Simulation summary

compound	space group	system	functional	remark	CBM effective mass [m_e]
YScAlN3	I4mm	-	PBE	-	0.23
CdMnZnS$_{3}$ (cadmium manganese zinc sulfide)	Imm2, No. 44	-	PBEsol	-	0.32
Hf2N2O	I4/mmm	-	r2SCAN	doubtful	0.34
S3 Te1 W2	Imm2, No. 44	+1% uniaxial strain along [100]	mBJ	-	0.48
cubic RbNiF$_{3}$	-	-	PBE	-	2.27
Al$_{2}$SnO$_{5}$ (aluminum tin oxide)	Cmcm, No. 63	-	PBE	-	0.38
InAl3O6	R-3	-	r2SCAN	-	0.39
Ge1 N4 Si2	Pm, No. 6	+4.5% shear strain between [010] and [100]	GFN1-xTB (tight binding)	-	0.87
Mg$_{6}$CdZnO$_{8}$ (magnesium cadmium zinc oxide)	C2/m, No. 12	-	vdW-DF	-	0.33
Mo1 S6 Se2 W3	Imm2, No. 44	+2% biaxial strain in the (010) plane, other dimensions held	PBE+D3(BJ)	-	0.53
BaPbHf$_{2}$S$_{6}$ (barium lead hafnium sulfide)	P4/mmm, No. 123	-	PBEsol	-	0.24
YSc$_{2}$In$_{2}$N$_{5}$ (yttrium scandium indium nitride)	R3m, No. 160	+1.5% uniaxial strain along [11-20], other dimensions held	PBE	doubtful	0.56